{"formula": "Si2N2O", "sg": "#36", "case": "Va_O, μ_tot(q = 0) = 0 μB, μ_tot(q = -1) = 1 μB", "xc": "HSE06", "remark": "such energies were too low in their lab check", "E_abs for electron photoemission to the conduction band from q = -1 (vertical) [eV]": 1.90, "vertical emission energy for radiative hole capture at charge state -1 [eV]": 4.70}
{"formula": "gas-phase ligand exchange between SiF4 and SiH3N(CH3)2 to form SiF3N(CH3)2 and SiH3F", "xc": "PBE0-D3(BJ)//ωB97X-D3(BJ)", "remark": "not checked against measurements", "activation enthalpy ΔH‡ at 298 K for the singlet pathway from isolated reactants [kJ mol⁻¹]": 36.8}
{"formula": "gaseous NiCl2(py)", "case": "name: dichloro(pyridine)nickel", "xc": "ωB97X-D3(BJ)", "energy of zero-point vibrations [eV]": 2.571}
{"formula": "gaseous TiCl3(OSiH3)", "case": "name: trichloro(siloxo)titanium", "xc": "ωB97X-D3(BJ)", "energy of zero-point vibrations [eV]": 0.935}
{"formula": "the aqueous cleavage of the Si-N bond of Si(OH)3-NHSiH3 (a cluster model of silicon nitride) by water (helped by acetic acid)", "case": "3 further explicit waters, etchant at 1 mol/L, associative path", "xc": "ωB97M-V/C-PCM//B3LYP-D4", "remark": "this method missed its lab check; ωB97M-V's Si-N barriers are far below those from measured etch rates", "activation free energy at 25 °C (largest rise from the reactants or any earlier minimum) [kJ mol⁻¹]": 51.7, "log₁₀(k_TST/s⁻¹) per bond (25 °C, [etchant] = 1 M)": 3.7}
{"formula": "Ge wet-etch step modeled by Ge-Ge cleavage of the Ge(GeH3)(OH)2-GeH3 cluster with NH3 in water", "case": "3 additional explicit water molecules, 1 M etchant, direct pathway without adduct formation", "xc": "LC-ωPBE-D3(BJ)/SMD//B3LYP-D4", "remark": "this method missed its lab check", "ΔG of the reactant complex vs. separated reactants (25 °C) [kJ mol⁻¹]": 20.2, "ΔG‡ of the first step (concerted Ge–N formation and Ge–Ge cleavage) measured from the separated reactants at 25 °C [kJ mol⁻¹]": 135.7, "G(intermediate) − G(separated reactants) at 25 °C (bond broken, new group on the center) [kJ mol⁻¹]": 131.7, "free energy of the hydrogen-transfer transition state TS2 with respect to the isolated reactants at 25 °C [kJ mol⁻¹]": 135.3, "relative free energy of the product complex (PC) at 25 °C, with the sum of the isolated reactants set to zero [kJ mol⁻¹]": 26.7}
{"formula": "clean Ru(0001)", "case": "reaction [C2H3O2]* + RuCpEt(CO)2 → [C2H3O2]Ru(C5H5)Et(CO)* + CO (RuCpEt(CO)2 = dicarbonyl(cyclopentadienyl)(ethyl)ruthenium) at a full inhibitor layer of acetic acid (bound by AcOH → C2H3O2* + ½ H2; 7.6 per nm²), less one molecule per cell,, 1.57 nm² slab cell, gas phase at 10 Pa", "xc": "transition-state theory on rev-vdW-DF2//r2SCAN+rVV10", "remark": "not checked against measurements; from a constrained structure, not a true saddle; with estimated vibrations", "log10 of the rate constant from the adsorbed state in s⁻¹ at 250 °C": -16.5}
{"formula": "amorphous SiO2 with 4.1 OH per nm²", "case": "reaction [CHO2]* + Hf(NMe2)4 → NMe2* + [CHO2]Hf(NMe2)3 (Hf(NMe2)4 = tetrakis(dimethylamido)hafnium) at a full inhibitor layer of HCOOH (bound by HCOOH + OH* → CHO2* + H2O; 4.1 per nm²), 1.45 nm² cell, gas at 10 Pa", "xc": "transition-state theory on optB88-vdW//r2SCAN+rVV10", "remark": "not checked against measurements; an unconfirmed saddle; one patch of a glass that a learned potential made; the slab has a lower form; with estimated vibrations", "log10 of the rate constant from the adsorbed state in s⁻¹ at 250 °C": 1.8}
{"formula": "amorphous In-Zn-O with In:Zn = 5:1", "case": "O atom (bonded to 3 In; 3.99 Å from the defect) at an O vacancy holding two H (charge 0; as two H on metals; the missing O was bonded to 3 In; nearest metals In at 2.0 Å, In at 2.1 Å, In at 2.3 Å, In at 2.8 Å and In at 3.3 Å)", "xc": "HSE06 on r2SCAN geometries", "remark": "such values missed their lab check; a learned potential made the glass", "¹⁷O C_Q [MHz]": 5.60}
{"formula": "rutile-phase TiO2", "case": "single-domain P42/mnm phase at 0 K, (001) thin film with -0.5% in-plane biaxial strain, axes as in undistorted rutile, a ≤ b, strain held fixed", "xc": "PBEsol", "remark": "the same calculation in r2SCAN+rVV10 missed its lab check; its symmetry isn't settled; undoped rutile TiO2 comes out much too soft", "through-thickness large-signal dielectric constant κ for a ±1 MV/cm field swing": 385, "P(1 MV/cm) − P(0) along the film normal [μC cm⁻²]": 34.04, "capacitive energy density at 1 MV/cm (E ⊥ film plane) [J/cm³]": 11.91}
{"formula": "isolated Hf⁰–Ta⁰ atom pair", "case": "lowest-energy state found, with respect to the isolated atoms", "xc": "scalar-relativistic PBE0", "remark": "not checked against measurements; lacks spin-orbit coupling, which matters here", "interaction energy at a separation of 1.8 Å [eV]": 1.557, "interaction energy at a separation of 2 Å [eV]": -1.505, "interaction energy at a separation of 2.2 Å [eV]": -2.687}
{"formula": "(21-34) twin boundary in hcp Ti", "xc": "PBEsol", "remark": "the same calculation in r2SCAN missed its lab check; the boundary is a wide layer", "grain-boundary energy, γGB [J/m²]": 0.719}
{"formula": "corundum (Al2O3)", "case": "C_Al, relaxed off-site C configuration, +1 charge state", "xc": "r2SCAN", "C–O distance for the 3 nearest O atoms among the neighbors of C and of its initial site [angstrom]": 1.30, "C–O stretching force constant for the 3 nearest O atoms among the neighbors of C and of its initial site [eV/Å²]": 29.7, "d(C–O) for the 4th–6th nearest O atoms among those neighbouring C or its original site [angstrom]": 2.76, "C–O bond-stretching force constant (4th to 6th closest O atoms among the neighbours of C and of its original site) [eV/Å²]": -1.0}
{"formula": "reaction of surface-bound C6H6 with one oxygen adatom to yield an adsorbed CCHCHCHCHCH ring and adsorbed OH on the (111) face of molybdenum", "xc": "harmonic transition-state theory on r2SCAN+rVV10//rev-vdW-DF2", "remark": "the same calculation in rev-vdW-DF2 missed its lab check on barriers", "base-10 logarithm of the per-site forward rate constant in s⁻¹ at 200 °C and unit coverages": 0.2, "base-10 logarithm of the per-site forward rate constant in s⁻¹ at 300 °C and unit coverages": 2.4, "base-10 logarithm of the per-site forward rate constant in s⁻¹ at 400 °C and unit coverages": 3.9, "300 °C reverse rate constant per site at unit coverages, log10(k/s⁻¹)": 7.3}
{"formula": "(CH3)3CN adsorbed on W(110)", "xc": "optB88-vdW//rev-vdW-DF2", "remark": "the same calculation in rev-vdW-DF2 missed its lab check", "reaction energy to form it from the gases CH4, NH3 and H2 [eV]": 0.48}
{"formula": "the gas-phase dissociation GaBr3(NCMe) → GaBr2(NCMe) + Br", "case": "NCMe: acetonitrile", "xc": "PBE0-D3(BJ)//ωB97X-D3(BJ)", "remark": "not checked against measurements", "bond dissociation energy at 0 K [eV]": 3.73}
{"formula": "wurtzite GaN with In on 8.33% of the cation sites", "case": "(0001) film at +3% biaxial strain, one quasi-random Ga44In4N48 cell, single domain", "xc": "PBEsol", "remark": "not checked against measurements", "piezoelectric tensor component e33 [C/m2]": 1.17, "piezoelectric tensor component e31 [C/m2]": -0.16, "piezoelectric tensor component e15 [C/m2]": -0.15, "piezoelectric stress constant e31,f of a clamped thin film [C/m2]": -0.47}
{"formula": "an adatom of P on free-standing monolayer 2H-WS2", "xc": "rev-vdW-DF2", "remark": "the same atoms are lower as another defect; not checked against measurements", "binding energy of the free neutral atom to the sheet (positive if bound) [eV]": 0.73}
{"formula": "CH3Br* dissociation to CH3* + Br* over the hexagonal MoSi2(10-11) surface with Si termination", "xc": "harmonic transition-state theory on optB88-vdW//rev-vdW-DF2", "remark": "the same calculation in rev-vdW-DF2 missed its lab check on barriers", "log10 kf(200 °C) in s⁻¹": 3.9, "log10 kf(300 °C) in s⁻¹": 5.2, "log10 kf(400 °C) in s⁻¹": 6.2, "log10 of the probability of reaction per surface impingement from the gas at 300 °C": -5.7}
{"formula": "an antiparallel bilayer of HfSe2 midway between AbC AcB and AbC BaC stacking", "case": "sites lettered from the bottom, anions in capitals, in an applied vertical field D/ε0, positive upward, atoms held fixed", "xc": "rev-vdW-DF2", "remark": "not checked against measurements", "relative stacking energy in a 2 V/nm applied field (AbC AcB set to zero) [meV per unit cell]": 14.07}
{"formula": "the gas-phase dissociative ionization e⁻ + SiH3(NSi2H6) → SiH2(NSi2H6)⁺ + H + 2 e⁻", "xc": "CCSD(T)//ωB97X-D3(BJ)", "remark": "not checked against measurements", "thermochemical threshold at 0 K [eV]": 10.46}
{"formula": "elementary step SiI2N(CH3)2* + * → SiIN(CH3)2* + I* on C54-TiSi2(111) with Si termination", "xc": "optB88-vdW//rev-vdW-DF2", "remark": "not checked against measurements", "energy change of the surface reaction, each species adsorbed on its own [eV]": 0.00}
{"formula": "oxygen vacancy (V_O) close to the interface between amorphous Al2O3 and amorphous InGaZn4O7", "case": "6.7 Å from interface 2 in a-InGaZn4O7, coordinated by 1 Ga, 1 In and 1 Zn, EF at the a-InGaZn4O7 VBM, chemical potential referenced to O2 molecules", "xc": "HSE06", "remark": "one site in one model; not converged with the cell's size; a lower structure may be missing; not checked against measurements", "formation energy, charge state +2 [eV]": 0.14}
{"formula": "Ti(NH3)F2(ads) → Ti(NH3)F(ads) + F(ads) on TiN(100) with mixed N/Ti termination", "xc": "rev-vdW-DF2", "remark": "this method puts whole depositions too far uphill", "energy change of the surface reaction, each species adsorbed on its own [eV]": 1.33}
{"formula": "a-HfO2 slab with 6.7 surface OH per nm²", "case": "reaction O-H* + Ru(EtCp)2 → O-Ru(EtCp)* + EtCpH (Ru(EtCp)2 = bis(ethylcyclopentadienyl)ruthenium) at a full inhibitor layer of aniline (bound by aniline + OH* → C6H6N* + H2O; 4.2 per nm²), lateral cell area: 1.19 nm²", "xc": "rev-vdW-DF2//r2SCAN+rVV10", "remark": "not checked against measurements; from a constrained structure, not a true saddle; one patch of a glass that a learned potential made", "ETS − E(separated reactants) [eV]": 4.70, "activation barrier from the adsorbed state [eV]": 5.39, "shift of the transition-state energy by the inhibitor, inhibited less uninhibited surface, each at its best site [eV]": 3.89}
{"formula": "Cl atom elimination from CHClI2 upon gas-phase electron capture to leave the CHI2⁻ anion", "xc": "PBE0-D3(BJ)//ωB97X-D3(BJ)", "remark": "not checked against measurements", "thermochemical threshold at 0 K [eV]": 1.27}
{"formula": "4H-SiC", "case": "Va_C–Ti_Si complex, 4H, charge state +1, S = 1/2, hexagonal C and quasi-cubic Si sites, approximately Cs symmetry", "xc": "r2SCAN on HSE06 geometries", "summed spin population Σρ(C) [electrons]": 0.20, "summed spin population Σρ(Si) [electrons]": 0.40, "summed spin population Σρ(Ti) [electrons]": 0.40}
{"formula": "ZrSiO4", "sg": "#141", "case": "Mg_Zr", "xc": "DD-RSH-CAM", "(0/2-) transition level above the valence band [eV]": 2.22, "(0/2-) transition level below the conduction band [eV]": 5.75}
{"formula": "β-Si3N4(0001) surface with 6.0 NH2 groups and 6.0 NH groups per nm²", "case": "etch step (*N)2(*NH)SiF + NH3(g) → (*N)2SiF(NH2)···*NH2 (NH3 adding across the Si-N back bond (to *NH)), periodic slab with a lateral area of 1.50 nm²", "xc": "rev-vdW-DF2//r2SCAN+rVV10", "remark": "not checked against measurements", "E_ads of the reactant (negative if bound) [eV]": -0.31, "energy of the product state with respect to the non-interacting reactants [eV]": 1.30}
{"formula": "HfCl4 adsorbed on the clean, buckled-dimer Si(100)-p(2×2) surface", "case": "coverage 0.85 per nm², reacted: split into HfCl2 (on Si) and 2 × Cl (on Si), 2 Hf-Cl bonds opened", "xc": "HSE06-D3//r2SCAN+rVV10", "remark": "the same calculation in r2SCAN+rVV10 missed its lab check; other products may be lower", "reaction energy for chemisorption from the gas, with reaction at the surface (negative = exothermic) [eV]": -2.68}
{"formula": "otherwise clean Si(001)-2×1, with its top three layers of Ge", "case": "reaction H* + H* → H2(g) (recombinative desorption) at neighbouring atoms of two dimers in one row (Ge-H and Ge-H), 2.36 nm² slab cell", "xc": "HSE06-D3(BJ)//r2SCAN+rVV10", "remark": "not checked against measurements; a state with two lone dangling bonds may have a lower, spin-polarized form; includes a rearrangement after desorption", "E_des (product) [eV]": -0.22}
{"formula": "pre-reaction complex of the gas-phase ligand exchange TaCl5 + SiH3N(CH3)2 → Ta(N(CH3)2)Cl4 + SiH3Cl", "case": "in the singlet electronic state", "xc": "ωB97M-V//ωB97X-D3(BJ)", "remark": "not checked against measurements", "enthalpy at 298 K with respect to the infinitely separated reactants [kJ mol⁻¹]": -88.2}